Calculated properties

| formula | space group | case | theory | remark | result |
|---|---|---|---|---|---|
| Ba1 I1 In1 O6 | P312, No. 149 | - | GGA-PBEsol | - | average electron effective mass 0.52 m₀ |
| As2 S2 Se2 Sr1 | P1, No. 1 | - | PET-OMAD-S (machine-learned potential) | - | volume 26.6 Å3/atom |
| scandium indium silicide Sc$_3$In$_4$Si$_2$ | P-62m, No. 189 | - | PET-MAD-S 1.6 (machine-learned potential) | - | compression modulus 74 GPa |
| Ca3SeC3 | P-6m2 | +2% biaxial strain in the (0001) plane, other dimensions held | rev-vdW-DF2 | - | theoretical bandgap energy 1.17 eV |
| CsSn$_4$Bi$_3$ intermetallic | P4/mmm, No. 123 | - | HSE | - | ΔH$_f$ 0.00 eV atom⁻¹ |
| Hf2VAu | P4/mmm | - | mBEEF | - | average Fermi velocity 3.549 10⁵ m/s |
| LaAs2O4Br | P4/mmm | - | GGA-PBEsol | without LO-TO splitting | highest-frequency Γ mode without LO–TO splitting 525 cm^-1 |
| titanium platinum phosphide TiPt$_5$P | P4/mmm, No. 123 | constrained to the ScPt$_5$P lattice | PBEsol+DMFT | - | largest long-lived d-shell local moment in the paramagnetic state 0.219 μB; highest instantaneous on-site magnetic moment of the d electrons 1.561 μB; ratio of the quasiparticle effective mass to the band mass 1.109 |
| Cu2 Fe1 S4 Si1 | I-42m, No. 121 | - | HISS | not the ground state | average electron effective mass 1.16 m₀ |
| rubidium sodium titanium telluride Rb$_2$Na$_2$TiTe$_4$ | C222, No. 21 | - | r²SCAN | - | orientationally averaged effective hole mass (harmonic average) 0.924 m₀; max. Γ phonon freq. (computed cell) 288.1 cm^-1 |
| YCuIn intermetallic | P-62m, No. 189 | - | HSE | - | theoretical bandgap energy 0.00 eV |
| ordered Mg$_{0.25}$Cd$_{0.5}$Zn$_{0.25}$Te | R3m, No. 160 | - | HSE | - | theoretical bandgap energy 1.78 eV |
| YPdZnGa$_2$ intermetallic | I-4m2, No. 119 | - | r2SCAN+SOC | - | ΔH$_f$ -0.68 eV atom⁻¹ |
| BaCaAu2Zn2 | C2/m | - | vdW-DF3-opt1 | - | average DOS within approximately ±0.4 eV of the Fermi level 0.578 states/eV per atom |
| ordered Sr$_{0.5}$Ca$_{0.5}$Te | R-3m, No. 166 | - | r²SCAN | without LO-TO splitting | highest-frequency Γ mode without LO–TO splitting 194 cm^-1 |
| NiCu$_4$ intermetallic | I4/m, No. 87 | constrained to the TiCu$_4$ lattice | r²SCAN | - | average DOS within approximately ±0.2 eV of the Fermi level 0.447 states/eV per atom |